Simulation summary

With TM, we obtain for TiSn2S4Se2 [C2/m] (remark: doubtful: it includes the strain energy of another functional's geometry) an E$_{form}$ of -0.7 eV atom⁻¹.

With BEEF-vdW, we obtain for RbCuGe$_2$ [P4$_2$/mmc] a minimum optical phonon frequency ω$_{min}$ at the Γ point (imaginary modes negative) of -73.02 cm^-1.